First-principles data

PBEsol run on AlB2-type chromium diboride, at 4 GPa finished: magnetic moment = 0.28 μB/atom
LDA run on IrP4 (Immm) finished: average volume per atom = 14.9 Å³/atom
GFN1-xTB (tight binding) run on ordered W0.5Mo0.5Se1.75Te0.25 (Cm), -0.75% biaxial strain in the (100) plane (remark: doubtful: it relaxed to a cell whose proportions differ from the given one's by over 8%) finished: average volume per atom = 19.1 Å³/atom
LAK run on SnGeC4 (P3m1) finished: average volume per atom = 11.8 Å³/atom
PBE+U run on YCr4Ni3O12 (Im-3) finished: lattice constant a = 7.399 Å
PBE run on ordered Al0.25Ga0.75Sb (P-43m), -2.4% uniaxial strain along [111] finished: lattice constant a = 6.192 Å, density = 5.062 g/cm^3, ⟨dNN⟩ = 2.660 Å, distance from antimony to the closest atom in its first coordination shell = 2.659 Å, distance from Sb to its farthest first-shell neighbor = 2.690 Å, average lateral strain = 0.532 %
r2SCAN run on LiAgTa2O6 (R3) (remark: doubtful) finished: direction-averaged hole mass mh (harmonic mean) = 1.900 m_e
rigid-ion Morse (force field) run on GeSnO4 (Cmmm), -1.5% uniaxial strain along [010] finished: total energy per atom referenced to zero strain = 3.695 meV atom⁻¹, stress along the uniaxial loading direction (positive for tension) = -7.487 GPa
PBE run on Na2Br3 (R-3c) finished: ΔHf = -1.17 eV atom⁻¹
r2SCAN run on ordered PbZr0.5Ti0.5O3 (I4mm), -2.4% biaxial strain in the (001) plane, other dimensions held finished: calculated electronic band gap = 2.60 eV
SevenNet-0 (machine-learned potential) run on alumina (R-3) finished: ΔHf = -2.99 eV atom⁻¹ [expt.: Al2O3 (corundum, R-3c): formation enthalpy -1675.7 kJ/mol, or -3.4735 eV/atom (single crystal, 298.15 K, combustion calorimetry)]
PET-OMAD-S (machine-learned potential) run on HfSi3O8 (C2), +0.8% uniaxial strain along [001] finished: average volume per atom = 18.1 Å³/atom
PET-OMAD-S+D3(BJ) (machine-learned potential) run on K4InTaCl12 (R-3m), +3% biaxial strain in the (0001) plane, other dimensions held finished: total energy per atom referenced to zero strain = 5.106 meV atom⁻¹, mean biaxial stress (tension positive) = 0.939 GPa
PBEsol run on K2NiF4-type Ba2RuO4 finished: mean density of states in a window of roughly ±0.2 eV centred on EF = 0.568 states/eV per atom
PBEsol run on Rh2AuAg (P2/m) finished: Rh-site bond length averaged over the 12 nearest neighbours = 2.772 Å
PBEsol run on AuAgAl4 (Cccm) finished: mean density of states in a window of roughly ±0.4 eV centred on EF = 0.342 states/eV per atom